Formula & Space group & Theory & Atomic volume [Å³/atom] \\
\hline
magnesium silicon arsenide & #166 & MACE-MPA-0 (machine-learned potential) & 18.8 \\